{"compound": "gaseous V(NtBu)H3⁺", "system": "doublet, rearranged, cation of: (tert-butylimido)trihydridovanadium", "method": "ωB97X-D3(BJ)", "remark": "lacks the spin-orbit correction", "charge on the V atom from Hirshfeld population analysis (HPA) [e]": 0.59, "integrated spin density on the V atom (Hirshfeld partitioning)": 1.00}